Crystal & System & Functional & Remark & Work function shift ΔΦ on coating [eV] \\
\hline
clean TiN(100) surface & ordered monolayer of the carboxylic acid C13H10O2 (R-COOH → RCOO* + ½ H2, R = biphenyl-4-yl), grafting density 3.2 molecules/nm², 2 per simulation cell & r2SCAN+rVV10 on rev-vdW-DF2 geometries & this kind of calculation missed its lab check; such changes were mostly too negative & 0.24 \\